formula; symmetry; system; functional; remark; energy per 14-atom cell above the magnetic state with local moments of up to 0.38 μB totaling 0.79 μB [eV]
cubic tantalum carbide; No. 225; freestanding 0.79-nm-diameter nanowire oriented along the [110] direction, 14 atoms per repeat, as Ta7C7, in a competing spin state with moments of up to 0.38 μB that sum to 0.93 μB; r2SCAN; "magnetic here, unlike the bulk, perhaps spuriously; functionals differ widely on its moments"; -0.009